Formula & Symmetry & Case & Theory & Remark & Result \\
\hline
orthorhombic Ni$_5$CoFe$_2$ & Pmmm, orthorhombic & - & MEAM (force field) & without LO-TO splitting & top optical phonon 305 cm-1 \\
orthorhombic Fe$_2$AgSbTe$_4$ & Aem2, orthorhombic & - & GGA-PBEsol & not the ground state & theoretical band gap 0.00 eV \\
monoclinic Ag$_2$B$_2$S$_3$Se & C2, monoclinic & C2 atomic arrangement with 54% mixed pairs & GGA-PBEsol & - & volume 16.3 Å³/atom \\
orthorhombic Al$_5$PAs$_3$Sb & C222, orthorhombic & C2 atomic arrangement with 40% mixed pairs & MACE-MPA-0 (machine-learned potential) & - & bulk modulus 77 GPa \\
hexagonal MoW$_2$S$_4$Se$_2$ & P$\bar{6}$m2, hexagonal & - & r2SCAN+rVV10 & - & lattice constant a 3.214 Å; lattice constant c 19.65 Å; density 7.086 g/cm³; mean distance to the nearest neighbour 2.449 Å \\
trigonal CuBaSeO$_6$ & P312, trigonal & in the unit cell of BaCuTeO$_6$ & PBEsol+SOC & - & density of states within about 0.2 eV of the Fermi level 0.603 states/eV per atom \\
rhombohedral W$_4$Te$_3$ & R$\bar{3}$m, rhombohedral & - & HSE06+D3(BJ) & - & theoretical band gap 0.00 eV \\
SeTe & C2/m & -2% biaxial strain in the (001) plane & r2SCAN+rVV10 & - & density of states within about 0.2 eV of the Fermi level 0.248 states/eV per atom; mean Fermi velocity 8.168 10⁵ m/s \\
C & I4/mmm & - & rev-vdW-DF2 & - & density of states within about 0.2 eV of the Fermi level 0.405 states/eV per atom; mean Fermi velocity 7.774 10⁵ m/s \\
orthorhombic NiIr$_2$ & Cmcm, orthorhombic & - & BLYP & - & density of states within about 0.2 eV of the Fermi level 1.184 states/eV per atom \\
orthorhombic Al$_3$Si$_5$N$_9$O & Pbcm, orthorhombic & - & r²SCAN & - & energy of formation -1.25 eV/atom \\
trigonal PbCa$_2$I$_6$ & P$\bar{3}$1m, trigonal & - & r2SCAN+D3(BJ) & - & mean electron mass 0.91 m_e \\